DFT results

* H2Cd2O3 (P-3m1, trigonal), two-dimensional structure, 1 ML: HSE06+D3 calculated band-gap energy 2.43 eV
* InNiCoHf (F-43m, cubic): PBEsol C12 141.5 GPa, C44 88.48 GPa, largest local magnetic moment (spin contribution) 0.245 μ_B, Poisson's ratio (Hill) 0.332, aggregate compressional wave velocity VP 4.659 km s⁻¹, transverse elastic wave velocity in the polycrystal 2.336 km s⁻¹
* RhKTe2 (P-3m1, trigonal), substitutional iridium impurity at the rhodium site (IrRh), 1 out of 9: r2SCAN lattice constant a 4.101 Å, cell length c 7.759 Å, mean distance between the dopant and its 6 nearest neighbours 2.699 Å, ΔV/V (per-atom volumes) -0.005 %
* BiPdBaSb (P21/m, monoclinic), neutral palladium-site vacancy (VPd), 32-atom cell, μi = μi(pure element): MACE-MPA-0 (machine-learned potential) ΔEf 0.97 eV
* ZrHfSbAs (P63mc, hexagonal), substitutional tantalum impurity at the zirconium site (TaZr), 1 out of 8: HSE06 substitution energy 2.08 eV
* Al4Co2RhIr (P4/mmm, tetragonal): r2SCAN (remark: doubtful) density 8.662 g/cm3, average nearest-neighbor distance 2.514 Å, lattice constant a 5.845 Å, cell length c 5.846 Å, average distance between Rh and its 8 nearest neighbours 2.558 Å, average distance between Ir and its 8 nearest neighbours 2.532 Å
* ZnMgSSe (Pm, monoclinic): r2SCAN lattice constant a 5.674 Å, b-axis length 3.997 Å, cell length c 8.002 Å, angle β between the conventional lattice vectors a and c 90.04 degrees
* Nb2HfP (Cmcm, orthorhombic), (010) surface, slab thickness = 14.7 Å: HSE06 density of states within about 0.2 eV of the Fermi energy 0.467 states/eV per atom
* PtRhSr6 (P-31c, trigonal): HSE06 density of states within about 0.4 eV of the Fermi energy 0.523 states/eV per atom
* CrTa5 (Cmmm, orthorhombic): PBEsol density of states within about 0.4 eV of the Fermi energy 1.185 states/eV per atom
* Cd2MgSSe2 (Cmc21, orthorhombic), (010) surface, slab thickness = 10.9 Å: r2SCAN VBM depth below vacuum 6.19 eV
* In6Au5CuCo3 (P31m, trigonal), middle one of the dopant pairs: r2SCAN (remark: doubtful) M_tot per cell 10.8 μ_B